Computed values

* manganese thiochromite (space group C2/m), uniaxial [010] strain of -1.2%: CHGNet 0.3.0 (machine-learned potential) energy relative to the unstrained cell 0.423 meV/atom, uniaxial stress, positive in tension -0.713 GPa
* ordered Mg<sub>0.25</sub>Zn<sub>0.75</sub>Te (space group I-42m), uniaxial [110] strain of +0.8%: PET-MAD-S 1.6 (machine-learned potential) energy relative to the unstrained cell 0.335 meV/atom, uniaxial stress, positive in tension 0.440 GPa
* Au<sub>3</sub>Cu<sub>3</sub>Sn<sub>5</sub>Bi (space group P3m1), biaxial ε<sub>∥</sub> = +0.8%, (0001) plane: PET-OMAD-S (machine-learned potential) energy relative to the unstrained cell 1.107 meV/atom, mean in-plane stress, positive in tension 1.063 GPa
* epsilon-dititanium nitride, uniaxial [100] strain of +3%: GFN1-xTB (tight binding) energy relative to the unstrained cell -89.11 meV/atom, uniaxial stress, positive in tension -4.907 GPa